Simulation summary

We ran GFN1-xTB (tight binding) on ordered Al0.5Ga0.5Sb0.25As0.75 (Pmm2) (+1.5% biaxial strain in the (001) plane) and found that its lowest optical-branch frequency at the BZ center (negative for an imaginary mode) is 20.56 1/cm.